Calculations on CuFr₂Cl₅ (space group P4/mmm) (+1.5% equibiaxial strain in (001)) with DFT (PBEsol) (remark: doubtful: the k-mesh, or the interpolation on it, may be too coarse) yield a maximum site-projected spin moment of 0.291 μB.
With M08-SO, we obtain for MnHgNa₂Cl₆ (space group R3) (moments aligned ferromagnetically) a maximum site-projected spin moment of 4.593 μB.
Calculations on diaboleite (H₄Pb₂CuO₄Cl₂) with LC-ωPBE yield a maximum site-projected spin moment of 0.740 μB and a median ħω of optical transitions of 15.81 eV.
Calculations on Ba2FePbS6 (space group P4/mmm) with hybrid DFT (HSE06) yield a maximum site-projected spin moment of 3.550 μB.
Calculations on Ti8CoPd3 (space group P4/mmm) (+2% biaxial strain in the (110) plane) with DFT (PBEsol) (remark: doubtful) yield a maximum site-projected spin moment of 0.571 μB.
Calculations on GaIrCaSrO₆ (space group Cm) (uniaxial [001] strain of -1%) with DFT (r2SCAN) yield a maximum site-projected spin moment of 1.102 μB, an E_strain of 0.854 meV atom⁻¹ and a uniaxial normal stress (compression negative) of -2.143 GPa.
With hybrid DFT (HSE06), we obtain for Hf2TiVO8 (space group Pmm2) a maximum site-projected spin moment of 0.992 μB.
With DFT (PBEsol), we obtain for Zn₂BeMnS₄ (space group I4̄2m) (with the lattice vectors of MgBeZn₂S₄) a maximum site-projected spin moment of 4.097 μB and a median ħω of optical transitions of 5.981 eV.
Calculations on Na3PuO4 (space group Fmmm) with PBEsol+SOC yield a maximum site-projected spin moment of 2.825 μB and a magnitude of the largest atomic orbital magnetic moment of 1.656 μB.
Calculations on MoAg₂Br₆ (space group R3̄) (uniaxial [112̄0] strain of +0.5%) with hybrid DFT (HSE06) yield a maximum site-projected spin moment of 1.853 μB.
Calculations on SnMnTl₂Te₄ (space group I4̄2m) (ε_biax = +2% in the (001) plane, all other strains zero) with hybrid DFT (HSE06) yield a maximum site-projected spin moment of 4.488 μB.
With optB88-vdW, we obtain for ordered MnSe₀.₅Te₀.₅ (space group P3m1) (with the lattice vectors of Cd₂SeTe) a maximum site-projected spin moment of 4.426 μB.